Task: estimate the RPA+ on HSE06's orbitals result for interstitial H diffusion in orthorhombic YF₃ (-1 charge state) (remark: this method missed its lab check).
Answer: migration energy barrier for 3D percolation 0.43 eV

Q: What does r²SCAN give for the (001) facet of PuSi in Pnma, No. 62 (PuSi termination above PuSi)?
A: The surface energy σ is 1.3 J m⁻².

Q: What does r2SCAN with HSE06 band edges give for a K-on-Ba substitution (K_Ba) in hexagonal perovskite Ba₃MgSb₂O₉ (Wyckoff position 4f (1/3, 2/3, 0.09), most favorable growth conditions for the defect) (remark: further charges may be stable)?
A: The energy of formation for net charge +1 with the electron chemical potential at the VBM is 2.22 eV, the energy of formation for net charge 0 with the electron chemical potential at the VBM is 1.49 eV and the energy of formation for net charge -1 with the electron chemical potential at the VBM is 2.27 eV.

Q: What does r2SCAN with HSE06 band edges give for an interstitial H atom (Hᵢ) in Ba₂MgMoO₆ in Fm3̄m, No. 225 (under the most favorable growth conditions for the defect) (remark: further charges may be stable)?
A: The ΔH_f (E_F = E_VBM + E_g/2) is 0.15 eV.

Task: estimate the r²SCAN result for the (001) surface of Tm3Ir in Pnma (ending in Ir over Tm).
Answer: outward displacement of the outermost Ir atoms relative to the slab centre -0.69 Å

Q: What does r2SCAN with HSE06 band edges give for a Te vacancy defect (v_Te) in Zn₃TeS₂ in Cc, No. 9 (under the most favorable growth conditions for the defect)?
A: The energy of formation for net charge +2 with the electron chemical potential at the VBM is -0.36 eV, the energy of formation for net charge +1 with the electron chemical potential at the VBM is 1.30 eV and the energy of formation for net charge 0 with the electron chemical potential at the VBM is 2.10 eV.

Task: estimate the r2SCAN with HSE06 band edges result for La on Ca's site in Sr2CaWO6 in I4/m (remark: further charges may be stable; The perfect crystal gains by a distortion that a defect or a carrier set off in another calculation, so it is probably unstable at 0 K, and these numbers are for the undistorted form).
Answer: no. of unpaired electrons for defect charge +2 1, no. of unpaired electrons for defect charge +1 0.00 and no. of unpaired electrons for defect charge 0 1

Q: What does r2SCAN with HSE06 band edges give for a F-on-O substitution (F_O) in melilite-type Ba₂ZnGe₂O₇ (8f (0.08, 0.18, 0.81))?
A: The FWHM at 300 K of the luminescence from hole capture by a centre of charge -1 is 0.67 eV.

Q: What does r²SCAN give for the (10-1) surface of Ca2MgMoO6 in P21/c (ending in O over O and O)?
A: The surface energy σ is 1.4 J m⁻².

Q: What does r2SCAN with HSE06 band edges give for a S vacancy defect (v_S) in Ag₂MgGeS₄ in I4̄, No. 82 (remark: further charges may be stable)?
A: The PL FWHM (300 K, electron capture, initial charge +2) is 0.46 eV.

Task: estimate the r2SCAN with HSE06 band edges result for a Ta-on-Y substitution (Ta_Y) in YAG (Y₃Al₅O₁₂).
Answer: no. of unpaired electrons for defect charge +2 0.00, no. of unpaired electrons for defect charge +1 1, no. of unpaired electrons for defect charge 0 2 and no. of unpaired electrons for defect charge -1 1

Task: estimate the r2SCAN+rVV10 with HSE06 band edges result for an O-on-Se substitution (O_Se) in Nb₂Se₉ in P1̄, No. 2 (2i position, fractional coordinates 0.46, 0.3, 0.64).
Answer: transition level ε(+1/0) measured from the VBM 0.24 eV, transition level ε(+1/0) measured down from the CBM 1.24 eV, transition level ε(0/-1) measured from the VBM 0.69 eV, transition level ε(0/-1) measured down from the CBM 0.79 eV, transition level ε(-1/-2) measured from the VBM 1.08 eV and transition level ε(-1/-2) measured down from the CBM 0.40 eV